We ran rev-vdW-DF2 on H* on Mo(110) with 1.1 pre-adsorbed C₆H₆* per nm² (1.75 nm² cell) (remark: this method missed its lab check on clean surfaces; the clean surface's cell may differ in width) and found that its adsorption energy relative to that on the clean surface (positive = destabilized) is -0.02 eV.
When HCOO coadsorbed with EtCp on Ru(0001) (EtCp preadsorbed at 1.3 nm⁻²) (1.59 nm² cell) is calculated with r2SCAN+rVV10//rev-vdW-DF2 (remark: the same calculation in rev-vdW-DF2 missed its lab check on clean surfaces; the clean surface's cell may differ in width), the adsorption energy relative to that on the clean surface (positive = destabilized) is -0.10 eV.
When atomic O adsorbed on Ir(111) precovered with 1.9 (MeCp) per nm² (1.61 nm² cell) is calculated with RPBE//rev-vdW-DF2 (remark: the same calculation in rev-vdW-DF2 missed its lab check on clean surfaces; the clean surface's cell may differ in width), the adsorption energy relative to that on the clean surface (positive = destabilized) is 0.11 eV.